Simulation summary

According to r²SCAN+U, monoclinic AgMnP2O8 (space group C2/m, No. 12) has a distance to the next valence band of its spin of 0.17 eV. According to r²SCAN+U+rVV10, rhombohedral Mn3MgCl8 (space group R-3m, No. 166) has a distance to the next valence band of its spin of 0.00 eV.